At the r2SCAN with HSE06 band edges level, a boron dopant on a nitrogen site in ordered In0.125Al0.875N (Cm) (chemically ordered alloy, 2a site, 4 Al neighbors, mean bond length 1.94 Å) (remark: an unsure finite-size correction; the host's gap may be too narrow) shows an ε(+4/+1) − Ev of 1.29 eV and an Ec − ε(+4/+1) of 3.24 eV.

At the harmonic transition-state theory on RPBE//rev-vdW-DF2 level, SiH2OC(CH3)(CHC(CH3)(O))* → SiHOC(CH3)(CHC(CH3)(O))* + H* on Co/Si-terminated CoSi(100) shows a log10 of the forward rate constant in s⁻¹ at 200 °C of 8.6, a log10 of the forward rate constant in s⁻¹ at 300 °C of 9.5 and a log10 of the forward rate constant in s⁻¹ at 400 °C of 10.2.

According to r2SCAN+rVV10, one Rh atom on free-standing monolayer 1T-HfS2 with one S vacancy in the upper face (at the transition state for passing through) has a signed height from the midplane of the layer, positive above of 0.03 Å, an atoms-in-molecules (AIM) charge on Rh of -0.55 e, a Hirshfeld spin population of Rh, N↑ − N↓ of 0.20 μB, a total magnetic moment of 1 μB, a shortest Rh-Hf distance of 2.45 Å and a shortest Rh-S distance of 2.56 Å.

According to HSE06, an osmium dopant on a zirconium site in monoclinic ZrO2 (N↑ − N↓ equivalent to 2 μB at q = +2 and 3 μB at q = +1) (remark: a lower electronic state was found; such values missed their lab check) has an energy released on relaxing charge state +2 from the equilibrium geometry of charge state +1 to its own of 1.18 eV, a dimensionless Huang–Rhys coupling constant S for the defect relaxing in charge state +2 from its charge +1 geometry of 31, an effective phonon energy ħΩ in charge state +2, along the +2/+1 configuration coordinate of 33 meV, an energy released on relaxing charge state +1 from the equilibrium geometry of charge state +2 to its own of 1.78 eV, a dimensionless Huang–Rhys coupling constant S for the defect relaxing in charge state +1 from its charge +2 geometry of 68 and an effective phonon energy ħΩ in charge state +1, along the +2/+1 configuration coordinate of 23 meV.

At the PBE0-D3(BJ)/SMD//B3LYP-D4 level, NH3-mediated Ga–P bond hydrolysis in Ga(OH)2(H2O)–PH2 (GaP cluster model) in water (hydrolytic pathway, 1 M etchant, 3 added explicit waters) (remark: this method missed its lab check; in ωB97M-V/SMD it lies below a neighboring minimum, so is no barrier from that side; includes the metal's uptake of water; the metal may hold too few waters) shows a ΔG‡ of the second TS (Ga–P scission with H transfer, 25 °C) measured from the separated reactants of 7.1 kJ mol⁻¹.

At the detailed balance with unit sticking on rev-vdW-DF2 level, the CF4 adsorbate on Rh(111) (remark: this method missed its lab check on binding energies) shows a common logarithm of the desorption rate coefficient k_des in s⁻¹ at 200 °C of 13.4, a common logarithm of the desorption rate coefficient k_des in s⁻¹ at 300 °C of 13.5 and a common logarithm of the desorption rate coefficient k_des in s⁻¹ at 400 °C of 13.5.

At the HSE06 on r2SCAN geometries level, a Zn atom (bonded to 4 O at 1.93 to 2.01 Å) in a-GaZnO (Ga:Zn = 1:2) (no defects, quench #1) (remark: such values missed their lab check; a learned potential made the glass) shows a ⁶⁷Zn NMR quadrupolar coupling parameter C_Q of 25.4 MHz.

According to ωB97M-V//r2SCAN+rVV10, the reaction OctSH → C8H17S* + H* (by S-H scission, opening one of the surface's Si-O bonds; OctSH = 1-octanethiol) on methylated amorphous SiO2 with 2.8 × 10¹⁴ Si-CH3/cm² and 1.4 × 10¹⁴ OH/cm² (SiOCH model) (slab cell with a surface area of 2.90 nm²) (remark: r2SCAN+rVV10 missed its lab check on barriers; one patch of a glass that a learned potential made; the slab may have a lower form) has an energy barrier with respect to the adsorbed state of 1.60 eV and an apparent barrier (transition state vs. separated reactants) of 0.68 eV.

At the DD-r2SCAN level, an osmium dopant on a gallium site in β-Ga2O3 (lowest-energy configuration for each charge state) (remark: not checked against measurements) shows an ε(+2/+1) − Ev of 2.50 eV, a linear pressure coefficient of ε(+2/+1) − E_VBM of -3 meV/GPa and a pressure coefficient of EC − ε(+2/+1) of 47 meV/GPa.

According to PBE0-D3(BJ)/SMD//B3LYP-D4 with 12 explicit outer waters, the anation of [In(H2O)6]³⁺ by C3H6NO2⁻ in aqueous medium to yield [In(C3H7NO2)(OH)(H2O)4]²⁺ and H2O (ligand, in any protonation state: β-alaninate) (remark: the same calculation in ωB97M-V/SMD missed its lab check; the method's mean absolute error on like measurements is 2.2 log units) has a log10 K_assoc at T = 25 °C of 9.7.

According to r2SCAN, a gallium dopant on an aluminum site in corundum (Al2O3) (net charge 0 e) has an average Bader charge of 3 O atoms 1.9 Å from the defect center of -1.57 e, an average Bader charge of 3 O atoms 2.1 Å from the defect center of -1.61 e, a Bader partial charge q on one aluminum atom lying 2.7 Å from the defect center of 2.52 e, an average Bader charge of 3 Al atoms 2.8 Å from the defect center of 2.52 e, an average Bader charge of 3 O atoms 3.2 Å from the defect center of -1.68 e and an average Bader charge of 2 Al atoms 3.2 Å from the defect center of 2.52 e.

According to vdW-DF2, CF2 adsorbed on bare Ni(111) (coverage 1.20 per nm², intact) (remark: the same calculation in r2SCAN+rVV10 missed its lab check) has an electronic adsorption energy ΔE_ads, exothermic negative of -1.89 eV.

At the RPBE level, Si• with Ge, O and Si back bonds near the interface of HfO2/SiO2 on Si0.75Ge0.25(001) coherently strained to Si (0.6 Å into the Si0.75Ge0.25 from interface 1, the upper (001) face of Si0.75Ge0.25 against SiO2, total charge 0, reaction: Si-H + H′2 → Si-H′ + HH′) (remark: one path at one site in one model; more than one step, with one saddle converged; the same calculation in HSE06 missed its lab check) shows a transition state (TS) energy with the non-interacting neutral passivated defect and H2 gas molecule as the reference of 2.58 eV.

At the harmonic transition-state theory on optB88-vdW//rev-vdW-DF2 level, the reaction MoO2Cl2* → MoO2Cl* + Cl* on Si-terminated tetragonal MoSi2(112) (remark: the same calculation in rev-vdW-DF2 missed its lab check on barriers; the surface itself rearranges) shows a log₁₀(k_−1/s⁻¹), reverse step, per site with θ = 1 for each reacting adsorbate, T = 300 °C of 1.7.

According to r2SCAN-D4//ωB97X-D3(BJ), the gas-phase dissociation As(vinyl)2 → As(vinyl) + C2H3 (remark: not checked against measurements) has a bond cleavage energy at 0 K of 2.97 eV.

At the PBEsol level, a hafnium dopant on a copper site in θ-CuAl2 (remark: not checked against measurements) shows a relaxation volume of 19.2 Å³, a formation energy sensitivity to equibiaxial tensile strain in the (001) plane, ∂E_form/∂ε of -135 meV/% and a strain derivative of the defect formation energy under uniaxial tension along [100] of -44 meV/%.

At the rev-vdW-DF2//r2SCAN+rVV10 level, bis(cyclopentadienyl)dimethylhafnium adsorbed on a full inhibitor layer of butanethiol (bound by BuSH + OH* → C4H9S* + H2O; 3.3 per nm²), less one molecule per cell, on amorphous HfO2 with 6.7 OH/nm² (slab cell with a surface area of 1.19 nm²) (remark: not checked against measurements; one patch of a glass that a learned potential made) shows a molecular adsorption energy (negative if bound) of -0.74 eV.

At the HISS level, an N vacancy near the SiO2/Si3N4 interface (6.2 Å deep in the a-Si3N4 layer measured from interface 2, bonded to 3 Si) (remark: one site in one model; the same calculation in HSE06 missed its lab check) shows a (0/-1) charge transition level above the VBM of amorphous Si3N4 of 3.39 eV and a (-1/-3) charge transition level above the VBM of amorphous Si3N4 of 3.90 eV.

According to r2SCAN, Zn on C's site in 3C-SiC (F-43m) (charge +1, 3 unpaired electrons) has a Zn self-force constant (same in all directions) of 16.1 eV/Å².

According to LDA, polar orthorhombic (Pca21) HfO2 with Sn on 6.25% of the cation sites and uncompensated vacancies on 1.56% of the O sites (stress-free, one quasi-random Hf30Sn2O63 cell, uniform polarization reversal with the polar and spacer layers swapping roles) (remark: the same calculation in r2SCAN+rVV10 missed its lab check; real films switch at far lower fields) has a theoretical intrinsic coercivity from the steepest slope of the polarization-reversal path, forward of 18.8 MV/cm and an ideal coercive field from the steepest point of the switching energy profile, backward of 16.6 MV/cm.

At the r2SCAN-D4//ωB97X-D3(BJ) level, gaseous SnMe3(OiPr) (name: isopropoxotrimethyltin) (remark: not checked against measurements; the ion is at best metastable) shows an EA (adiabatic) of -0.12 eV and a vertical electron detachment energy of the anion of 1.37 eV.

According to ωB97M-V//ωB97X-D3(BJ), dissociative electron attachment to gas-phase Ge(O)H yielding GeH⁻ + O (remark: not checked against measurements) has a thermochemical threshold at 0 K of 3.36 eV.

At the harmonic transition-state theory on RPBE//rev-vdW-DF2 level, the surface reaction SiI3OC(CH3)(CHC(CH3)(O))(ads) → acac(ads) + SiI3(ads) on CsCl-type RuSi(110) with Ru/Si termination (acac: acetylacetonate) (remark: a lower, chelated state may have been missed; it probably has a faster way to split; only an estimate, as no saddle converged; the reactant is unbound in this method, so this means little) shows a log10 of the forward rate constant in s⁻¹ at 200 °C of 5.6, a log10 of the forward rate constant in s⁻¹ at 300 °C of 6.8 and a log10 of the forward rate constant in s⁻¹ at 400 °C of 7.6.

According to HSE06, nitrogen in an interstitial position in ZnO (charge +2, spin 1/2, about Cs symmetry, nucleus: O with 1 N at 1.36 Å and 1 Zn at 2.04 Å, 1.36 Å from the atom with the most spin) (remark: this charge is never the stable one) has a ¹⁷O A_iso of -17.3 MHz, an anisotropic part b of the ¹⁷O hyperfine interaction (A∥ = a_iso + 2b) of -25.3 MHz, a ¹⁷O nuclear quadrupole coupling e²Qq/h of -11.4 MHz, an electric field gradient asymmetry parameter of 0.08, an atomic spin population (Voronoi partitioning) of 0.131 electrons and an integrated s spin density inside the atomic PAW sphere of 0.003 electrons.

According to PBE0-D3(BJ)//ωB97X-D3(BJ), the gas-phase ion-pair formation e⁻ + TiCl3Br → TiCl3⁺ + Br⁻ + e⁻ (remark: not checked against measurements) has a thermochemical threshold at 0 K of 8.86 eV.

At the r2SCAN+rVV10 level, lutetium and tantalum co-doped o-HfO2 (Pbcn), dopant contents 3.12% Lu and 3.12% Ta of cation sites (relaxed lattice parameters and positions (zero stress), one Hf30LuTaO64 SQS, no configurational averaging) shows an average Bader charge of Lu of 2.23 e, an average Bader charge of Hf of 2.74 e, an average Bader charge of Ta of 3.06 e and an average Bader charge of O of -1.37 e.

At the B3LYP-D4/C-PCM with 12 explicit outer waters level, aqueous [Sc(C2H5O7P2)(OH)(H2O)3]⁻ (octahedral, singlet, ligand bound by 2 phosphoryl O, protonated at alcohol O and phosphoryl O; ligand, in any protonation state: 1-hydroxyethane-1,1-diphosphonate) shows a mean Sc–O_phosphoryl distance of 2.059 Å, an average Sc–OH bond length of 2.021 Å, a mean Sc–O(aqua) distance of 2.213 Å, a number of H-bonds donated by the solute to the outer waters of 6 and a no. of H-bonds accepted from outer H₂O of 10.

At the ωB97M-V//ωB97X-D3(BJ) level, gaseous CoOI2 (name: diiodooxocobalt) (remark: a ground state's spin is unsure) shows an electronic energy difference E(quartet) − E(sextet) of 0.02 eV.

At the rev-vdW-DF2 level, the loss of one H atom from adsorbed HCHO to the Cu(111) surface, leaving HCO* and H* (remark: not checked against measurements) shows a reaction energy relative to isolated adsorbed species, without coadsorbate interactions of 0.26 eV.

At the ωB97M-V//ωB97X-D3(BJ) level, gaseous Ru(allyl)I (name: (allyl)iodoruthenium) (remark: not checked against measurements) shows a vertical ionisation energy (VIE) of 8.06 eV and an EA (adiabatic) of 1.93 eV.

According to ωB97M-V//ωB97X-D3(BJ), the gas-phase fragmentation of TaF2Cl2⁺ to F⁺ and neutral TaFCl2 (remark: not checked against measurements; a ground state's spin is unsure; spin-contaminated) has a D(0 K) of 15.75 eV.

At the LDA level, polar Pca2₁ Hf0.5Zr0.5O2 containing Ca on 3.12% of cation sites together with compensating O-site vacancies on 1.56% of O sites ((001) thin film, in-plane biaxial strain +1%, one Zr16Hf15CaO63 quasirandom supercell, homogeneous ferroelectric switching along the Pbcm path in which O²⁻ penetrates the cation planes) (remark: not checked against measurements) shows an activation barrier for ferroelectric switching of 148.4 meV per formula unit, an energy of the switched state relative to the initial state, with the dopant sites unchanged of 0.5 meV per formula unit and a switched charge density along c divided by two (Ps) of 66.0 μC cm⁻².